DFT results

SnHfO4 [Pmn21] was studied in PBEsol (remark: doubtful: two programs disagree under PBEsol), where its direction-averaged lattice contribution to the thermal conductivity at room temperature with every element isotopically pure equals 19.63 W/m-K. Within PBEsol, AlSb [P42/mnm] (remark: doubtful: two programs disagree under PBEsol) is found to have a direction-averaged lattice contribution to the thermal conductivity at room temperature with every element isotopically pure of 12.32 W/m-K. zinc-blende GaN [F-43m] was studied in PBEsol, where its direction-averaged lattice contribution to the thermal conductivity at room temperature with every element isotopically pure equals 293.9 W/m-K. Within r2SCAN, MgGa2PbN4 [I-42m] (remark: doubtful) is found to have a direction-averaged lattice contribution to the thermal conductivity at room temperature with every element isotopically pure of 52.97 W/m-K. CaF2 [Fm-3m] was studied in PBEsol (remark: doubtful: two programs disagree under PBEsol), where its direction-averaged lattice contribution to the thermal conductivity at room temperature with every element isotopically pure equals 9.582 W/m-K. PbBiO2Cl [Cmcm] was studied in r2SCAN (remark: doubtful: two programs disagree under PBEsol), where its direction-averaged lattice contribution to the thermal conductivity at room temperature with every element isotopically pure equals 2.619 W/m-K.